Computed values

cristobalite-like GeSe₂ (110) in I4̄2d, tetragonal, 12.2 Å thick by PET-OMat-S (machine-learned potential) -> surface energy 0.39 J/m2
InAlN₂ (010) in Pmc2₁, orthorhombic, 17.4 Å thick by GGA-PBE -> surface energy 1.45 J/m2
NiCuZn₂ (110) in Pmmm, orthorhombic, 6.3 Å thick by GGA-PBEsol -> surface energy 1.47 J/m2
WMoGeSi3 in Amm2, (010) surface, 9.1 Å film by PET-MAD-S 1.6 (machine-learned potential) -> surface energy 2.02 J/m2
TiNbSiGe (010) in Cm, monoclinic, 9.1 Å thick by PET-OMat-S (machine-learned potential) -> surface energy 1.57 J/m2
In₂Ga₂AlP₅ (112̄0) in R3m, rhombohedral, 7.9 Å thick by SevenNet-l3i5 (machine-learned potential) -> surface energy 0.62 J/m2
CaZn₂As₂ (101̄1) in P3̄m1, trigonal, 12.9 Å thick by GGA-PBE -> surface energy 0.70 J/m2
B1 InN (110), 11.5 Å thick by GGA-PBE (remark: doubtful: it includes the strain energy of another functional's geometry) -> surface energy 1.42 J/m2
TiNiSi in P4/nmm, (001) surface, 12.4 Å film by MACE-MPA-0 (machine-learned potential) -> surface energy 1.96 J/m2
In₄GaBi₅ (100) in I4̄m2, tetragonal, 7.2 Å thick by GGA-PBE -> surface energy 0.27 J/m2
MnVO₄ (100) in Cmmm, orthorhombic, 6.3 Å thick by MACE-MPA-0 (machine-learned potential) -> surface energy 0.74 J/m2
beta-Si₃N₄ (0001), 7.3 Å thick by SevenNet-l3i5+D3(BJ) (machine-learned potential) -> surface energy 3.11 J/m2 [measured: Si3N4 (phase not stated): mean surface energy 1.8 J/m² (powder, clean, not oxidised)]
LaTeF (100) in P4/nmm, tetragonal, 10.6 Å thick by SevenNet-0+D3(BJ) (machine-learned potential) -> surface energy 0.85 J/m2
Li₄AgCuSb₂ (112̄0) in R3m, rhombohedral, 11.5 Å thick by SevenNet-l3i5 (machine-learned potential) -> surface energy 0.38 J/m2
Mg₂AsCl (112̄0) in R3m, rhombohedral, 10.9 Å thick by GGA-PBEsol -> surface energy -0.04 J/m2
GaSb (110), 8.8 Å thick by LDA (remark: doubtful: it includes the strain energy of another functional's geometry) -> surface energy 0.63 J/m2
fluorite-type CoSi₂ (111) in Fm3̄m, cubic, 12.3 Å thick by WC (remark: doubtful: it includes the strain energy of another functional's geometry) -> surface energy 1.67 J/m2
Ni (001), 5.2 Å thick by revPBE (remark: doubtful: it includes the strain energy of another functional's geometry) -> surface energy 2.05 J/m2 [measured: Ni (Fm-3m): mean surface energy 1.81 J/m² (solid-vapor, at the melting point)]
HfGeTe₄ (110) in Cmc2₁, orthorhombic, 7.7 Å thick by GGA-PBE (remark: doubtful: it includes the strain energy of another functional's geometry) -> surface energy 0.50 J/m2
Ti in Fm-3m, (110) surface, 11.5 Å film by r²SCAN -> surface energy 2.02 J/m2 [measured: Ti (phase not stated): mean surface energy 1.7 J/m² (high temperature, printed temperature unit doubtful)]
NiZnSb (110) in F4̄3m, cubic, 8.3 Å thick by MACE-MPA-0 (machine-learned potential) -> surface energy 0.79 J/m2
PdAgCuIn (112̄0) in P3m1, trigonal, 4.6 Å thick by PET-OMat-S (machine-learned potential) -> surface energy 0.81 J/m2
rock-salt ZrN (001) in Fm3̄m, cubic, 13.8 Å thick by rVV10 (remark: doubtful: it includes the strain energy of another functional's geometry) -> surface energy 1.65 J/m2
sapphire (Al₂O₃), (0001)-oriented surface, 8.7 Å thick by MACE-MPA-0+D3(BJ) (machine-learned potential) -> surface energy 2.04 J/m2 [measured: Al2O3 (R-3c): mean surface energy 1 J/m² (from equilibrium with liquid nickel, sessile drop)]
trigonal Te in P3221, (0001) surface, 10.0 Å film by GGA-PBE -> surface energy 0.33 J/m2
rock-salt LiCl (001), 7.7 Å thick by PW91 (remark: doubtful: it includes the strain energy of another functional's geometry) -> surface energy 0.13 J/m2
BeZnO₂ (110) in I4̄2d, tetragonal, 4.6 Å thick by PET-OMAD-S (machine-learned potential) -> surface energy 1.29 J/m2
W₃Re (010) in Immm, orthorhombic, 6.6 Å thick by MACE-MPA-0 (machine-learned potential) -> surface energy 2.98 J/m2
hexagonal ReB2 in P63/mmc, (10-10) surface, 5.0 Å film by r²SCAN+D3(BJ)-ATM (remark: doubtful: it includes the strain energy of another functional's geometry) -> surface energy 3.43 J/m2
CdHgTe₂ (112̄0) in P3m1, trigonal, 6.9 Å thick by GGA-PBE (remark: doubtful: it includes the strain energy of another functional's geometry) -> surface energy 0.13 J/m2
InGaP₂ (110) in Pmn2₁, orthorhombic, 7.1 Å thick by GGA-PBEsol -> surface energy 1.00 J/m2
TiO₂-B (110), 3.6 Å thick by GGA-PBE (remark: doubtful: it includes the strain energy of another functional's geometry) -> surface energy 0.49 J/m2 [measured: TiO2 (rutile, P42/mnm): mean surface energy 2.2 J/m² (surface enthalpy)]